Computed values

## BaCaZnTe3 (No. 63)
r2SCAN results
total (electronic + ionic) dielectric constant: 13

## WAs2 (tungsten diarsenide) (No. 12), -1.2% isotropic strain within the (010) plane
PBEsol results
frequency of the lowest Γ-point optical mode (negative values denote imaginary frequencies): 122.0 cm-1

## TiRhPtAu (No. 47)
r2SCAN results
volumetric mass density: 14.85 g/cc
average nearest-neighbor distance: 2.736 Å
a-axis length: 3.777 Å
length of lattice vector b: 3.958 Å
cell parameter along the c axis: 4.060 Å
average Ti-site bond length (12 nearest neighbors): 2.781 Å

## CsNaLiTaS4 (No. 82)
LDA results
average volume per atom: 26 Å³/atom

## HfSi2C3 (P3m1)
WC results
calculated band gap: 1.0 eV

## La4Ni2Zn2BC (I4/mmm)
r2SCAN results
ΔEf: -0.3 eV atom⁻¹

## TlGa4AlSb6 (No. 156)
HISS+SOC results
remark: doubtful: the gap is so narrow that the bands may be crossed or inverted
calculated Eg (direct): 0.049 eV

## CuGa3Sb2Te2 (P-4m2)
PET-MAD-S 1.6 (machine-learned potential) results
elastic constant C44: 36.25 GPa
polycrystalline Poisson's ratio ν (Hill average): 0.272
vL (polycrystal): 3.865 km/s
S-wave velocity of the polycrystalline material: 2.162 km/s
elastic-constant Debye temperature TD: 235.3 K

## Ca3NbN3 (No. 63)
PET-OMat-S (machine-learned potential) results
remark: without LO-TO splitting
highest optical phonon frequency at Γ: 747 cm-1

## K4GaBr5 (No. 79)
PBEsol results
calculated band gap: 3.3 eV

## BaMg2N2 (P-3m1)
PBEsol results
average volume per atom: 16 Å³/atom

## NaSbS3 (Cmc21)
rVV10 results
remark: without LO-TO splitting
highest optical phonon frequency at Γ: 315 cm-1

## MgTiZn (P4/nmm)
PBEsol results
bulk elastic modulus: 70 GPa

## K2Li2PtO4 (No. 12), uniaxial strain ∥ [001]: +1%
PBEsol results
energy relative to the unstrained structure: 0.325 meV atom⁻¹
uniaxial stress (tension positive): 0.863 GPa

## HgSiS (No. 31)
r2SCAN results
elastic-constant Debye temperature TD: 140.1 K

## LaGaOS2 (No. 29)
r2SCAN results
average volume per atom: 20 Å³/atom